Simulation summary

At the DFT-HSE06 level, hexagonal Sc10Ga3As3 (No. 189) shows a bulk modulus of 88 GPa.